HSE06+SOC predicts that NbO₂ (niobium dioxide) (#12) has a thermoelectric power of the undoped crystal at room temperature of -131 μV K⁻¹, a thermoelectric power of the undoped crystal at 600 K of -130 μV K⁻¹ and a thermoelectric power of the undoped crystal at 900 K of -131 μV K⁻¹. r2SCAN+SOC gives ZrS2 (R-3m) (remark: The undoped crystal's own electrons and holes change the coefficient by 10 μV/K or more up to 10¹⁸ per cm³ at 900 K, and the second set's often at heavier doping and lower temperature too. Those values hang on the gap, and on giving electrons and holes the same relaxation time. r2SCAN usually makes a gap too narrow. HSE06 gives these bands a gap of 1.58 eV) a Seebeck coefficient along a at zero doping and T = 600 K of -606 μV K⁻¹, a Seebeck coefficient along a at zero doping and T = 900 K of -365 μV K⁻¹, a thermopower S (undoped, c direction, 600 K) of 316 μV K⁻¹ and a thermopower S (undoped, c direction, 900 K) of 201 μV K⁻¹. r2SCAN+SOC gives BaAs2P (C2/m) (remark: The undoped crystal's own electrons and holes change the coefficient by 10 μV/K or more up to 10¹⁸ per cm³ at 600 K and up to 10¹⁹ at 900 K, and the second set's often at heavier doping and lower temperature too. Those values, of which some even have their sign reversed, hang on the gap, and on giving electrons and holes the same relaxation time. r2SCAN usually makes a gap too narrow. HSE06 gives these bands a gap of 0.91 eV) a Seebeck coefficient along the maximum-conductivity direction at zero doping and T = 300 K of -65 μV K⁻¹, a Seebeck coefficient along the maximum-conductivity direction at zero doping and T = 600 K of -102 μV K⁻¹, a Seebeck coefficient along the maximum-conductivity direction at zero doping and T = 900 K of -142 μV K⁻¹, a zero-doping Seebeck coefficient at room temperature in the second most conductive principal direction of -783 μV K⁻¹, a zero-doping Seebeck coefficient at 600 K in the second most conductive principal direction of -371 μV K⁻¹ and a zero-doping Seebeck coefficient at 900 K in the second most conductive principal direction of -264 μV K⁻¹. HSE06+SOC gives Zr₃Ni₄Ge₄ (#71) a thermoelectric power of the undoped crystal at room temperature of 10 μV K⁻¹, a thermoelectric power of the undoped crystal at 600 K of 19 μV K⁻¹ and a thermoelectric power of the undoped crystal at 900 K of 20 μV K⁻¹. HSE06+SOC predicts that InP3 (R-3m) has a thermoelectric power of the undoped crystal at room temperature of 6 μV K⁻¹, a thermoelectric power of the undoped crystal at 600 K of 14 μV K⁻¹ and a thermoelectric power of the undoped crystal at 900 K of 19 μV K⁻¹. r2SCAN+SOC gives MnAlSi (#62) (remark: The undoped crystal's own electrons and holes change the coefficient by 10 μV/K or more up to 10¹⁸ per cm³ at 600 K and up to 10¹⁹ at 900 K, and the second set's often at heavier doping and lower temperature too. Those values, of which some even have their sign reversed, hang on the gap, and on giving electrons and holes the same relaxation time) a thermoelectric power of the undoped crystal at 600 K of -58 μV K⁻¹ and a thermoelectric power of the undoped crystal at 900 K of -94 μV K⁻¹. HSE06+SOC predicts that AgCuGa₂Te₂Se₂ (#5) has a thermoelectric power of the undoped crystal at 600 K of -590 μV K⁻¹ and a thermoelectric power of the undoped crystal at 900 K of -398 μV K⁻¹. r2SCAN+SOC gives Zn₂Si₂AsP₃ (#5) a Seebeck coefficient along the maximum-conductivity direction at zero doping and T = 900 K of 9 μV K⁻¹, a zero-doping Seebeck coefficient at 900 K in the second most conductive principal direction of -208 μV K⁻¹ and an intrinsic Seebeck coefficient along the least conductive principal axis at 900 K of -31 μV K⁻¹.